{"compound": "rhombohedral Co3Zn(11-20)", "space_group": "R-3m, No. 166", "system": "film 3.8 angstroms in thickness", "method": "HSE06", "remark": "doubtful: it includes the strain energy of another functional's geometry", "γ_surf [J/m²]": 1.7}
{"compound": "ZrTi3C2S2", "space_group": "P3m1", "system": "(11-20) surface, 4.8 Å film", "method": "LDA", "workfunction [eV]": 4.0}
{"compound": "Pb6SSe3Te2", "space_group": "P4mm", "system": "neutral Te-on-Se antisite (site 1 of 3), 24-atom cell, from the pure elements", "method": "PET-OMat-S (machine-learned potential)", "E_form [eV]": 0.4}
{"compound": "rhombohedral PtAuAg2(11-20)", "space_group": "R-3m, No. 166", "system": "film 5.6 angstroms in thickness", "method": "r2SCAN", "γ_surf [J/m²]": 1.3}
{"compound": "Zr2TaMoC4", "space_group": "R3m", "system": "(11-20) surface, 4.8 Å film", "method": "HSE06", "calculated E_gap [eV]": 0.0}
{"compound": "orthorhombic Nb5Si3 (pentaniobium trisilicide)", "space_group": "Fmmm, No. 69", "system": "Ir incorporated on the Nb sublattice (site 1 of 3), 1 in every 20 substituted", "method": "rMS-RPBEl", "electronic density of states near the Fermi level (within about 0.4 eV) [states/eV per atom]": 0.456}
{"compound": "orthorhombic AgCu5(010)", "space_group": "Amm2, No. 38", "system": "film 6.6 angstroms in thickness", "method": "HSE06", "calculated E_gap [eV]": 0.0}
{"compound": "orthorhombic CoNi3GeSi3", "space_group": "Pmm2, No. 25", "system": "Au incorporated on the Ni sublattice (10-fold site), 1 in every 12 substituted", "method": "BEEF-vdW", "remark": "doubtful: it includes the strain energy of another functional's geometry", "substitutional energy [eV]": 1.8}